[rev-vdW-DF2 with spin-orbit coupling] anti-aligned CdI2 bilayer in the AbC AcB registry, registry given bottom first, anions in caps (remark: not checked against measurements): electrostatic potential offset Δφ of the upper layer relative to the lower (averaged over atomic positions) = 10.9 mV
[rev-vdW-DF2 with spin-orbit coupling] bilayer of SnSSe (Se-Sn-S from the bottom) on SnSSe (S-Sn-Se from the bottom) in AbC AcB stacking, registry given bottom first, anions in caps (remark: not checked against measurements): electrostatic potential offset Δφ of the upper layer relative to the lower (averaged over atomic positions) = 15.3 mV